With r²SCAN, we obtain for Cu2Ti3O8 (C2/m) a magnetization M of 0.00 μB/atom.
Calculations on Hf2V3Ge (P63/mmc, no. 194) with r²SCAN yield an asymptotic Curie temperature of -419 K.
Calculations on antifluorite K2O (Fm-3m) with HSE yield a calculated minimum direct energy gap of 3.67 eV and a calculated SOC-corrected band gap of 3.15 eV.
With r²SCAN, we obtain for LaIn4 (Imma) a CIE 1976 lightness of 87, a CIELAB red-green coordinate a* of 0.00, a CIE 1976 b* coordinate of 4 and a colour coordinate C* (CIELAB) of 4.
Calculations on Na2AgPaSe4 (P2/m, no. 10) with r²SCAN+rVV10 yield a VBM-referenced center of mass of the occupied Se 4p partial DOS of -2.60 eV.
Calculations on Nb6IrSb (Pm-3, no. 200) with r²SCAN yield a CIE 1976 lightness of 84, a CIELAB red-green coordinate a* of 2, a CIE 1976 b* coordinate of 1 and a colour coordinate C* (CIELAB) of 2.
Calculations on Sr2PtRhN2 (Pmmm, no. 47) with r²SCAN yield a nearest-neighbour bond length d(Rh–N) of 1.89 Å, a nearest-neighbour bond length d(Pt–N) of 1.90 Å and a nearest-neighbour bond length d(Sr–N) of 2.69 Å.
Calculations on CaPd2Al2 (I4/mmm, no. 139) with r²SCAN yield a bare plasma frequency ωpl of 5.77 eV, an rms band velocity at the Fermi level of 7.58 ×10⁵ m/s, a product of resistivity and mean free path of 11.8 ×10⁻¹⁶ Ω m², a ħω_p,min of 3.90 eV, a largest principal plasma frequency of 6.51 eV and a ρλ product along the best axis of 9.16 ×10⁻¹⁶ Ω m².